First-principles data

Compound, System, Method, Remark, "Solute segregation energy, referenced to a substitutional site in bulk NiSi (negative values favour segregation) [eV]"
P-for-Si substitution at the (110) twin interface in MnP-type NiSi, "solute at the Si site with the most free volume, 1 atom per 0.68 nm²", r²SCAN, not checked against measurements, -0.10